At the PBE+D3(BJ) level, W3MoSe6Te2 in Pmm2, orthorhombic (uniaxial [001] strain of +2%) shows a lattice parameter along the a axis of 3.326 angstrom, a unit cell dimension b of 13.04 angstrom, a lattice parameter c of 5.884 angstrom, a calculated density of 8.960 g/cm3, a mean nearest-neighbour distance of 2.570 angstrom and a shortest W nearest-neighbour distance of 2.540 angstrom. At the PBE level, Zn2SnGeO6 in R3, rhombohedral (at 4 gigapascals) shows a lattice parameter along the a axis of 5.182 angstrom, a lattice parameter c of 13.91 angstrom, a calculated density of 6.439 g/cm3, a mean nearest-neighbour distance of 1.961 angstrom, a shortest O nearest-neighbour distance of 1.898 angstrom and a distance from oxygen to the furthest atom in its first coordination sphere of 2.258 angstrom. According to PBEsol, Ga5Al3N8 in Cm, monoclinic (uniaxial [001] strain of -1.5%) has a lattice parameter along the a axis of 11.59 angstrom, a unit cell dimension b of 3.172 angstrom, a lattice parameter c of 10.76 angstrom, a calculated density of 5.138 g/cm3, a mean nearest-neighbour distance of 1.905 angstrom and a shortest N nearest-neighbour distance of 1.881 angstrom. According to LDA, TaMo5N6 in C2/m, monoclinic (biaxially strained by +1% in the (001) plane) has a lattice parameter along the a axis of 14.82 angstrom, a unit cell dimension b of 2.858 angstrom, a lattice parameter c of 5.605 angstrom, a calculated density of 10.42 g/cm3, a mean nearest-neighbour distance of 2.152 angstrom and a shortest N nearest-neighbour distance of 2.143 angstrom. At the LDA level, Pb4SnSe5 in I4/mmm, tetragonal shows a lattice parameter along the a axis of 4.254 angstrom, a lattice parameter c of 30.10 angstrom, a calculated density of 8.184 g/cm3, a mean nearest-neighbour distance of 2.989 angstrom, a shortest Sn nearest-neighbour distance of 2.946 angstrom and a distance from tin to the furthest atom in its first coordination sphere of 3.008 angstrom. At the r2SCAN level, TiTaC2 in Pmmn, orthorhombic (uniaxial [100] strain of +0.8%) shows a lattice parameter along the a axis of 3.137 angstrom, a unit cell dimension b of 4.402 angstrom, a lattice parameter c of 6.199 angstrom, a calculated density of 9.809 g/cm3, a mean nearest-neighbour distance of 2.190 angstrom and a shortest Ta nearest-neighbour distance of 2.195 angstrom. According to r2SCAN, TaWMo2P4 in Pmm2, orthorhombic has a lattice parameter along the a axis of 3.250 angstrom, a unit cell dimension b of 6.443 angstrom, a lattice parameter c of 5.645 angstrom, a calculated density of 9.559 g/cm3 and a mean nearest-neighbour distance of 2.464 angstrom. According to PBEsol, Ti3Al5 in Pmmm, orthorhombic (uniaxial [100] strain of +1%) has a lattice parameter along the a axis of 3.927 angstrom, a unit cell dimension b of 3.991 angstrom, a lattice parameter c of 8.038 angstrom, a calculated density of 3.671 g/cm3, a mean nearest-neighbour distance of 2.751 angstrom and a shortest Al nearest-neighbour distance of 2.727 angstrom.